First-principles data

PBEsol on r²SCAN+rVV10 geometries gives the TiN/o-HfO2/TiN stack in short circuit ((001)-oriented Pca2_1 film, N-terminated (111) electrodes) (8 cation planes thick, rock-salt TiN strained to fit the film, abrupt single-domain model, polarization counted from cubic fluorite) (remark: not checked against measurements; an electrode reconstructed) an out-of-plane electric field in the film (negative when opposite to the polarization) of 10.2 MV/cm.